Calculated properties

## BaAl₂GaSi in I4mm
MS2 results
near-Fermi-level density of states (DOS, window half-width ≈ 0.4 eV): 0.400 states/eV per atom

## Sn₃Zn₂SeSTe₃ in Cm
DFT-HSE06 results
calculated minimum vertical band gap: 1.136 eV

## Mg₃Zn₃HfO₈ in C2/m
DFT-r2SCAN results
static ε_r: 18

## HgZn₃S₂Se₂ in P3m1
PET-OMAD-S (machine-learned potential) results
incompressibility: 64 GPa

## BeZn₂S₂Te in P3m1
DFT-PBEsol results
calculated energy band gap: 0.4 eV

## TlScS₂ in P6₃/mmc
DFT-PBEsol results
cell volume per atom: 22 Å³ per atom

## luzonite-type In₃GaAs₄ in P4̄3m
BEEF-vdW results
cell volume per atom: 29 Å³ per atom

## Sc₂Mn₂Ni₃Rh in Fmmm
SevenNet-0 (machine-learned potential) results
remark: doubtful: it relaxed to a cell whose proportions differ from the given one's by over 8%
cell volume per atom: 15 Å³ per atom

## AuLiCuPSe₄ in I4̄, uniaxially strained by +1.5% along [001]
DFT-HSE06 results
cell volume per atom: 22 Å³ per atom

## Ba2FeLi in R3m
DFT-r2SCAN results
maximum site-projected spin moment: 3.184 Bohr magnetons

## NiPd₂In₃ in P3̄m1
HSE12s results
remark: without LO-TO splitting
highest optical phonon frequency at Γ: 172 cm-1

## Ba2SrS3 in Immm
HSEsol results
calculated energy band gap: 3.1 eV

## YCu₃P in I4mm
DFT-HSE06 results
remark: without LO-TO splitting
highest optical phonon frequency at Γ: 332 cm-1

## CaCoS₂O₈ in C2/m
DFT-PBEsol results
incompressibility: 62 GPa

## BeLiVO₄ in I4̄, (100) plane strained biaxially by +2.25%
DFT-PBEsol results
calculated minimum vertical band gap: 3.616 eV

## Ba₄RhAsBrCl in P2/m, uniaxially strained by -1% along [010]
DFT-PBEsol results
remark: without LO-TO splitting
highest optical phonon frequency at Γ: 155 cm-1

## Zn₈S₃SeTe₄ in P3m1
DFT-r2SCAN results
harmonic average of the effective mass of holes over crystal directions: 0.295 mₑ

## CaMgAgEu in F4̄3m
PET-OMat-S (machine-learned potential) results
remark: not the ground state
cell volume per atom: 29 Å³ per atom

## VSnS₃Te in P3m1
DFT (LDA) results
magnetization M: 0.2 μ_B/atom

## CsRb₃Co₂O₄ in Amm2
BEEF-vdW results
calculated energy band gap: 0.0 eV

## YSc₂Ga₂N₅ in R3̄m
rev-vdW-DF2 results
calculated energy band gap: 0.9 eV

## CsIn2ClBr2 in I4/mmm
PET-MAD-S 1.6 (machine-learned potential) results
lowest zone-center optical phonon frequency (negative if imaginary): -44.55 cm-1

## AlSCl in P2₁/m
rVV10 results
cell volume per atom: 24 Å³ per atom

## Rh3Ni in P-6m2
DFT (LDA) results
remark: not the ground state; doubtful
near-Fermi-level density of states (DOS, window half-width ≈ 0.2 eV): 1.744 states/eV per atom
mean Fermi velocity ⟨v_F⟩: 2.906 10⁵ m/s

## Ga₅N₂Sb₃ in R3m
vdW-DF-cx results
remark: doubtful: it includes the strain energy of another functional's geometry
ΔH_f: 0.2 eV per atom

## Sc3Ru2Ni in Cmmm
DFT-r2SCAN results
electron-phonon coupling parameter: 0.156
mean free path of electrons at 300 K: 19.18 nm

## Ti2N2O in Cmc21
DFT-PBEsol results
mean electronic dielectric constant ε_∞: 6.008
long-wavelength index of refraction (isotropic average): 2.451

## Zr2N2Te in P63/mmc, -2% biaxial strain in the (0001) plane
DFT-HSE06 results
calculated energy band gap: 0.0 eV

## Ti₄CrC₄ in I4/m
DFT-HSE06 results
lowest zone-center optical phonon frequency (negative if imaginary): 200.1 cm-1

## V₁₀AgAu in C2/m
DFT-r2SCAN results
calculated energy band gap: 0.0 eV

## Ca₂CuNiGe₂ in P4̄m2
AM05 results
cell volume per atom: 19 Å³ per atom

## Mg₂STe in P3m1
DFT-r2SCAN results
cell volume per atom: 28 Å³ per atom